Calculated properties

r2SCAN+rVV10 predicts that Ga/V co-substituted anatase TiO₂ with 1 Ga and 1 V on the Ti sublattice per 8 f.u. (lowest-energy config. found, stress = 0, SG P-42m, ideal anatase axes, a ≤ b) (remark: not checked against measurements) has an a of 3.750 Å, a b-axis lattice constant of 3.750 Å, a unit-cell edge length c of 9.567 Å and a cell volume divided by the number of formula units of 33.63 Å^3.
RPBE//rev-vdW-DF2 gives the reaction O3* → O2* + O* on Ir(111) precovered with 9.7 O per nm² (1.03 nm² cell) (remark: the layer rearranges into a higher form than its reference, and a lower one may exist; the search may have missed a lower arrangement of the layer; the barrier may be too low, as DFT didn't follow the whole path) an ETS − E(separately adsorbed products) of 0.83 eV and a transition-state energy relative to the gas-phase reactant of -0.57 eV.
r2SCAN predicts that Si-terminated C54 TiSi2(111) with a flat, clean surface (cut with its top layer 0.33 Å above the next (Ti) layer, primitive surface cell, with a the shortest axis and c the longest) (remark: not checked against measurements) has an interband reflection probability of electrons of 0.36.
rev-vdW-DF2 gives the band of the Ge-H stretch of GeH bonded to Ge and Si (one mode per cell) at the reacting site after the step GeH3* → GeH* + H2(g) (at the two atoms of one dimer (Ge-GeH3 and Ge-H)) on Si(001)-2×1 with all other surface sites capped by H (lateral cell size 2.4 nm²) (remark: the product may have lower forms) a harmonic frequency of 1706 cm⁻¹.